formula & space group & system & theory & remark & result \\
\hline
kotulskite (palladium monotelluride) & P63/mmc, hexagonal & (10-10) biaxial strain, ε = +2.4% & r²SCAN+D3(BJ)-ATM & - & density of electronic states g(E) within roughly 0.2 eV on either side of the Fermi level 0.505 states/eV per atom; mean magnitude of the group velocity on the Fermi surface 5.684 10⁵ m/s; free-carrier plasma energy averaged over all directions 5.593 eV; mean ρ0 × λ over crystal directions 11.76 10⁻¹⁶ Ω m²; E_strained − E_unstrained 7.314 meV/atom; average in-plane stress (tensile positive) 2.239 GPa \\
K4InI3Br2 & C2/m, monoclinic & +2% [010] uniaxial strain & GGA-PBEsol & - & lowest ω_opt(Γ) (< 0 if imaginary) 16.78 cm^-1; mean electronic dielectric constant ε∞ 3.487; n∞ (orientational average) 1.867 \\
ErPdSn & P-62m, hexagonal & - & SevenNet-l3i5 (machine-learned potential) & - & ΔEf -0.93 eV/atom \\
CsRb2KS2 & P-4m2, tetragonal & - & SevenNet-l3i5+D3(BJ) (machine-learned potential) & - & volume per atom 38.8 A^3/atom \\
Ga2S2Te & I41md, tetragonal & +3% [100] uniaxial strain & HSE03 & - & calculated band gap 2.77 eV \\
Ba2IrO4 & I4/mmm, tetragonal & applied [100]–[001] shear of +3.6% & r²SCAN & - & density of electronic states g(E) within roughly 0.2 eV on either side of the Fermi level 0.505 states/eV per atom; E_strained − E_unstrained 2.692 meV/atom; tangential stress 1.561 GPa \\
Na2AcBiSe4 & P2/m, monoclinic & - & B3PW91 & - & calculated minimum direct band gap 2.830 eV \\
Mg2PN3 & Cmc21 & +2% biaxial strain in the (100) plane & r²SCAN+D4 & without LO-TO splitting & highest-frequency Γ mode without LO–TO splitting 997 cm^-1 \\
Cs2YbCl4 & I4/mmm, tetragonal & (001) biaxial strain, ε = +0.75% & r²SCAN50 & doubtful: the step to a band edge, which was taken from another method's bands, may not hold here & calculated band gap 6.92 eV \\
HfTe2 & P63mc & +1% biaxial strain in the (0001) plane & r²SCAN+rVV10 & - & lowest ω_opt(Γ) (< 0 if imaginary) 16.30 cm^-1 \\
Sc2Se2Te & Immm & - & GGA-PBEsol & - & ΔEf -1.54 eV/atom \\
Nb3Mo5 & Im-3m & - & mBEEF & - & volume per atom 16.1 A^3/atom \\
Li3Al & Fm-3m, cubic & - & r²SCAN & - & volume per atom 17.0 A^3/atom \\
Zr3S2Se4 & P-3m1, trigonal & +2% biaxial strain parallel to (0001), zero out-of-plane strain & r²SCAN+D3(BJ) & - & lowest ω_opt(Γ) (< 0 if imaginary) 19.38 cm^-1 \\
FrOsF6 & R-3m, rhombohedral & - & r²SCAN & - & largest atomic spin magnetic moment 1.675 μB \\
InNiSb & F-43m, cubic & - & r²SCAN & - & bulk modulus 95 GPa \\
CuAu-I-type MnPd & - & (001) biaxial strain, ε = -0.5% & PET-OMat-S (machine-learned potential) & doubtful: it relaxed to a cell whose proportions differ from the given one's by over 8% & maximum zone-centre phonon frequency ω_max of the modelled cell 208.6 cm^-1; E_strained − E_unstrained 0.065 meV/atom; average in-plane stress (tensile positive) -0.139 GPa \\
Mg4Hg2TeS5 & P1, triclinic & - & HSE & - & calculated band gap 2.27 eV \\
rutile titania & P42/mnm, tetragonal & - & r²SCAN & - & lowest ω_opt(Γ) (< 0 if imaginary) 76.83 cm^-1 \\
HfTaCu & P4/nmm, tetragonal & - & GGA-PBEsol & - & density of electronic states g(E) within roughly 0.2 eV on either side of the Fermi level 0.808 states/eV per atom; Hill shear modulus 63.64 GPa; Young's modulus (Voigt–Reuss–Hill average) 168.3 GPa; single-crystal elastic constant C11 214.6 GPa; single-crystal elastic constant C12 121.1 GPa; single-crystal elastic constant C13 128.8 GPa \\
CuZr2N & R-3m, rhombohedral & - & MS-PBEl & doubtful: it includes the strain energy of another functional's geometry & ΔEf -0.85 eV/atom \\
Mg3InN & Pm-3m, cubic & - & GGA-PBEsol & - & ΔEf -0.41 eV/atom \\
C2Si3 & C2/m & - & HSE & - & density of electronic states g(E) within roughly 0.2 eV on either side of the Fermi level 0.104 states/eV per atom \\
InBi (indium monobismuthide) & P4/nmm, tetragonal & - & HSE & - & density of electronic states g(E) within roughly 0.2 eV on either side of the Fermi level 0.113 states/eV per atom \\